Computed values

Q: What does transition-state theory on rev-vdW-DF2//r2SCAN+rVV10 give for the reaction C3H3N2* + H* → imidazole at a full inhibitor layer of imidazole (bound by imidazole + OH* → C3H3N2* + H2O; 3.3 per nm²) on amorphous HfO$_{2}$ with 6.7×10¹⁴ OH/cm² (A = 1.19 nm² per cell) (remark: r2SCAN+rVV10 missed its lab check on layers' densities and losses; one patch of a glass that a learned potential made; other bonds change too; the loss may only thin the layer)?
A: The log10(r$_{net}$ / s⁻¹) per site at 150 °C, competing reactions neglected is -3.0, the log10(r$_{net}$ / s⁻¹) per site at 250 °C, competing reactions neglected is 1.0, the log10(r$_{net}$ / s⁻¹) per site at 350 °C, competing reactions neglected is 3.7 and the log10(r$_{net}$ / s⁻¹) per site at 450 °C, competing reactions neglected is 5.7.

Q: What does transition-state theory on rev-vdW-DF2//r2SCAN+rVV10 give for the reaction [C6H6N]* + MoO2Cl2 → Cl* + [C6H6N]MoO2Cl at a full inhibitor layer of aniline (bound by aniline → C6H6N* + ½ H2; 3.5 per nm²) on W(110), with half a layer of O in threefold hollows (2×1) (1.70 nm² cell, gas at 10 Pa) (remark: not checked against measurements; an unconfirmed saddle; with estimated vibrations)?
A: The log10(r$_{net}$ / s⁻¹) per site at 250 °C, competing reactions neglected is -15.0, the log10(r$_{net}$ / s⁻¹) per site at 400 °C, competing reactions neglected is -11.9 and the log10(r$_{net}$ / s⁻¹) per site at 550 °C, competing reactions neglected is -9.8.

Task: estimate the ωB97M-V//r2SCAN+rVV10 result for a full inhibitor layer of (dimethylamino)trimethylsilane (bound by SiMe3(NMe2) + H* → SiC3H9* + C2H7N) on OH/H-terminated Si$_{0.5}$Ge$_{0.5}$(100) (Si-OH and Ge-H on every dimer, alternating from side to side along the row) (3.3 molecules per nm² in a 1.22 nm² surface cell) (remark: r2SCAN+rVV10 missed its lab check on layers' densities and losses).
Answer: total reaction energy of the layer divided by its number of molecules -1.09 eV

Task: estimate the r2SCAN+rVV10 result for MoCl5 adsorbed on a full inhibitor layer of butanethiol (bound by BuSH → C4H9S* + ½ H2; 5.6 per nm²), less one molecule per cell, on bare (110) face of copper (A = 1.08 nm² per cell) (remark: it binds more strongly between the inhibitors; the adsorbed precursor is ionized, so this holds only at about one per cell).
Answer: d$_{min}$(Cl_molecule–H_inhibitor) 2.67 Å, h(Mo) of the precursor above the uppermost heavy atom of the unperturbed layer 0.8 Å and total Bader charge of the adsorbed molecule -0.68 e

Task: estimate the transition-state theory on optB88-vdW//r2SCAN+rVV10 result for the reaction MoOCl4 → MoCl4* + O* (in which further bonds part too) on TiN(111), with a full layer of F in the places of the next N (0.93 nm² cell, gas at 10 Pa) (remark: r2SCAN+rVV10 missed its lab check on sticking probabilities; a structure isn't fully relaxed; its electronic state is in doubt; other bonds change too; the path was followed in a higher electronic state; the saddle may be that of another motion).
Answer: log10(k_−1/s⁻¹) for the reverse step at 250 °C -3.5 and log10 of the probability of reaction per gas-surface collision at 250 °C -0.9

Q: What does transition-state theory on r2SCAN+rVV10 give for H2 adsorbed on AlN(0001), with NH2 on three in four of the top Al atoms and NH3 on the rest, carrying the product of N-H* + RuCp2 → N-Ru(C5H5)* + CpH (1.00 nm² cell, gas at 10 Pa) (remark: not checked against measurements; the polar slab has an unscreened field; the reference surface relaxed to a lower form)?
A: The common logarithm of the fraction of sites occupied by the intact molecule at equilibrium at 250 °C, disregarding reactions is -7.5.

Q: What does transition-state theory on r2SCAN+rVV10 give for the reaction [C6H6N]* + MoCl5 → Cl* + [C6H6N]MoCl4* at a full inhibitor layer of aniline (bound by aniline → C6H6N* + ½ H2; 3.3 per nm²) on bare (10-10) face of ruthenium (0.92 nm² slab cell, gas phase at 10 Pa) (remark: not checked against measurements; each molecule is taken to wait as the bound ion; its electronic state is in doubt; r2SCAN+rVV10's magnetism here may be an artefact; with estimated vibrations)?
A: The log10(k_−1/s⁻¹) for the reverse step at 400 °C is 9.7.

Q: What does transition-state theory on ωB97M-V//r2SCAN+rVV10 give for bis(ethylcyclopentadienyl)ruthenium adsorbed on a full inhibitor layer of phenol (bound by phenol → C6H5O* + H*; 1.7 per nm²) on amorphous Si$_{3}$N$_{4}$ with 4.3 NH$_{2}$ and 4.3 NH per 100 Å² of surface (A = 1.16 nm² per cell) (remark: not checked against measurements; one patch of a glass that a learned potential made; the slab has a lower form; with estimated vibrations)?
A: The activation energy for molecular desorption from the Arrhenius equation at 250 °C is 1.09 eV, the decadic logarithm of the molecular desorption rate constant in s⁻¹ at 150 °C is 5.2, the decadic logarithm of the molecular desorption rate constant in s⁻¹ at 250 °C is 7.7 and the decadic logarithm of the molecular desorption rate constant in s⁻¹ at 350 °C is 9.4.

Task: estimate the r2SCAN+rVV10 result for the reaction CH3O3S* → CH3O2S* + O* at a full inhibitor layer of methanesulfonic acid (bound by MeSO3H → CH3SO3* + ½ H2; 5.9 per nm²) on bare Mo(110) (1.54 nm² cell).
Answer: d$_{TS}$(S–O) of the bond cleaved in the reaction 1.92 Å, lower bound for the imaginary normal-mode frequency of the first-order saddle point 558 cm⁻¹ and ZPVE contribution to the activation energy -0.08 eV

Q: What does transition-state theory on HSE06-D3(BJ)//r2SCAN+rVV10 give for (1-ethyl-1,4-cyclohexadiene)(ethylbenzene)ruthenium adsorbed on α-cristobalite SiO$_{2}$(101) surface with a single-silanol density of 4.9 nm⁻² (A = 1.63 nm² per cell) (remark: not checked against measurements)?
A: The activation energy for molecular desorption from the Arrhenius equation at 250 °C is 0.94 eV, the decadic logarithm of the molecular desorption rate constant in s⁻¹ at 150 °C is 7.5, the decadic logarithm of the molecular desorption rate constant in s⁻¹ at 250 °C is 9.6, the decadic logarithm of the molecular desorption rate constant in s⁻¹ at 350 °C is 11.1 and the decadic logarithm of the molecular desorption rate constant in s⁻¹ at 450 °C is 12.1.

Task: estimate the transition-state theory on HSE06-D3(BJ)//r2SCAN+rVV10 result for the reaction Ru(Et-chd)* + H2 → Ru(H2)* + Et-chd (with the co-reactant's H-H bond parted) on amorphous Ta2O5 with 4.7 OH per nm², carrying the product of Ru(PhEt)(Et-chd) → RuC8H12* + C8H10* (and then C8H10 leaves to the gas) (1.27 nm² cell, gas at 10 Pa) (remark: not checked against measurements; a barrierless path may exist; a higher saddle may lie on the way; a lower path may exist; one patch of a glass that a learned potential made; the precursor's own reaction is doubtful; the slab has a lower form).
Answer: log10 of the probability of reaction per gas-surface collision at 250 °C -12.6

Q: What does transition-state theory on rev-vdW-DF2//r2SCAN+rVV10 give for the reaction Ru(dmbd)(CO)3 → Ru(dmbd)(CO)2* + CO* (Ru(dmbd)(CO)3 = tricarbonyl(2,3-dimethylbutadiene)ruthenium) on clean NiSi(010) (Pnma setting, b the shortest axis) (1.13 nm² slab cell, gas phase at 10 Pa) (remark: this method missed its lab check on sticking probabilities; a lower, reacted state exists; the slab has a lower form)?
A: The log10(k_−1/s⁻¹) for the reverse step at 250 °C is 6.6.